DFT results

At the DFT (r2SCAN) level, TiHf₃K₄S₈ (space group R-3m, No. 166) shows a crystal density of 4.777 g cm⁻³, a mean nearest-neighbor separation of 2.693 Å, a length of lattice vector a of 7.369 Å, a unit-cell parameter c of 22.09 Å, an average distance between Hf and its 6 nearest neighbours of 2.579 Å and an average distance between Ti and its 6 nearest neighbours of 2.552 Å. According to N12, a neutral Cu vacancy defect (Vac_Cu) (site 2 of 3) in Al₆Cu₅Ni (space group Cmmm, No. 65) (36-atom cell, from the pure elements) has a formation energy E_f of 0.31 eV. According to WC, the (100) surface of KTlSe2 (space group I4/mcm) (12.0 Å film) (remark: doubtful: it includes the strain energy of another functional's geometry) has a surface energy σ of 0.22 J m-2. According to DFT (PBEsol), PdNi₄CoFe₄Mn₂ (space group Pmm2, No. 25) has an average distance between Pd and its 12 nearest neighbours of 2.603 Å. According to DFT (r2SCAN), the (010) surface of BaAgBiTe3 (space group P21/m) (9.0 Å film) has an E_vac − E_VBM of 4.85 eV. At the optB86b-vdW level, a (110)-oriented MnMoV₂ surface (space group Fm-3m, No. 225) (6.2 Å film) (remark: doubtful: it includes the strain energy of another functional's geometry) shows a surface energy σ of 3.29 J m-2. According to DFT (r2SCAN), a neutral Al-on-Mg antisite defect (Al_Mg) (next to 1 Al, 3 Mg and 12 Zn) in AlZn₈Mg₃ (space group Cm, No. 8) (36-atom cell) has a mean outward NN displacement Δr around the defect of -0.014 Å and a largest displacement of a host atom of 0.063 Å. At the CAM-B3LYP level, CaBiS2Br (space group C2/m) shows a calculated maximum gap around the Fermi energy of 5.168 eV and a calculated energy of the lowest unoccupied state relative to the highest occupied state of 5.168 eV. According to DFT (r2SCAN), MnCo3Al2 (space group P4/mmm) has a net magnetic moment μ of 0.78 μB per atom. According to WC, P substituting for Ge (site 4 of 5) in SnGe9 (space group Cm) (1 in 27) (remark: doubtful: it includes the strain energy of another functional's geometry) has an energy of substitution of 0.54 eV. At the hybrid DFT (HSE06) level, a neutral Bi vacancy in Ti5InBi2 (space group C2/c) (32-atom cell) shows an electronic density of states near the Fermi level (within about 0.4 eV) of 0.640 states/eV per atom. According to DFT (r2SCAN), Al₆RuSi₂ (space group P-62m, No. 189) has a length of lattice vector a of 6.737 Å, a unit-cell parameter c of 3.609 Å, a crystal density of 3.736 g cm⁻³, a mean nearest-neighbor separation of 2.535 Å and a smallest interatomic separation of 2.515 Å. At the hybrid DFT (HSE06) level, Ag₂RbPS₂Se₂ (space group C2, No. 5) shows a calculated maximum gap around the Fermi energy of 1.897 eV and a calculated energy of the lowest unoccupied state relative to the highest occupied state of 1.897 eV. According to LAK, Al₄Rh₄Ir₄CdMg₃ (space group P-43m, No. 215) (remark: doubtful) has an electronic density of states near the Fermi level (within about 0.4 eV) of 0.294 states/eV per atom. According to HISS, a (100) slab of Mo₂V₅ (about 9 Å thick ({332} on the underlying cubic axes), with Cr for the outermost V) has a calculated band gap of 0.00 eV. According to PET-OMAD-S (machine-learned potential), Ag₂YBa (space group P4/mmm, No. 123) has a ΔH_f of -0.24 eV/atom. According to PET-OMAD-S (machine-learned potential), Sn₄Rh (space group Ccce, No. 68) (remark: without LO-TO splitting) has a top zone-centre optical mode of 182 1/cm. At the SG4 level, a (010)-oriented IrTi₄Zr surface (space group C2/m, No. 12) (6.7 Å film) shows an electron work function of 4.17 eV. According to MACE-MPA-0 (machine-learned potential), a (110)-oriented NbTi₂Sb surface (space group P4/mmm, No. 123) (7.3 Å film) has a surface energy σ of 1.30 J m-2. At the HSE06+D3(BJ) level, a neutral Se-on-Te antisite in Sn2Se3Te (space group Pm) (24-atom cell, from the pure elements) (remark: doubtful: it includes the strain energy of another functional's geometry) shows a formation energy E_f of -0.47 eV. At the hybrid DFT (HSE06) level, CdO (space group Fm-3m, No. 225) (remark: doubtful) shows a calculated band gap of 0.89 eV. As measured, it has a band gap of 0.8 eV (rock-salt, 298 K, indirect). According to DFT (PBEsol), a (100)-oriented Li₂CsSb surface (space group Pmmn, No. 59) (19.1 Å film) has a surface energy σ of 0.47 J m-2. According to M11, a neutral Te-on-Se antisite (site 1 of 3) in W2Se3Te (space group P-6m2) (36-atom cell) has a calculated maximum gap around the Fermi energy of 4.823 eV and a calculated energy of the lowest unoccupied state relative to the highest occupied state of 4.823 eV. According to DFT (r2SCAN), AuPd₅Sb (space group P4/mmm, No. 123) has an average volume per atom of 17.1 Å³/atom. According to hybrid DFT (HSE06), a neutral native Pt interstitial (Ptᵢ) in ZnAu₂PtBa₆ (space group R3, No. 146) (30-atom cell) has an electronic density of states near the Fermi level (within about 0.4 eV) of 0.603 states/eV per atom. According to hybrid DFT (HSE06), the (10-10) surface of AgAlO2 (space group P63/mmc) (12.5 Å film) has a surface energy σ of 0.82 J m-2. At the SevenNet-l3i5 (machine-learned potential) level, a (101)-oriented tetragonal NbYO₄ surface (space group I4₁/a, No. 88) (14.0 Å film) shows a surface energy σ of 0.96 J m-2. At the hybrid DFT (HSE06) level, substitutional Sb on the Si site (Sb_Si) (site 4 of 5) in Ta₃Si₅C₈ (space group Pm, No. 6) (1 in 10) shows an electronic density of states near the Fermi level (within about 0.4 eV) of 0.225 states/eV per atom. According to DFT (PBEsol), a (101)-oriented Pb₂Lu surface (space group I4/mmm, No. 139) (10.9 Å film) has an electron work function of 3.80 eV. According to r²SCAN+D3(BJ)+SOC, Pt₂La₃Ge₂ (space group Immm, No. 71) has an electronic density of states near the Fermi level (within about 0.4 eV) of 0.719 states/eV per atom. At the MS-PBEl level, substitutional Zn on the Au site (Zn_Au) (next to 4 Au, 6 Pd and 2 Sc) in Au₅Pd₅Sc₂ (space group C2/m, No. 12) (1 in 15) shows an electronic density of states near the Fermi level (within about 0.4 eV) of 0.316 states/eV per atom. At the hybrid DFT (HSE06) level, cinnabar CdTe (space group P3121) shows a calculated maximum gap around the Fermi energy of 0.996 eV and a calculated energy of the lowest unoccupied state relative to the highest occupied state of 0.996 eV. Experiment gives CdTe (phase not stated) a band gap of 1.5 eV (rounded value).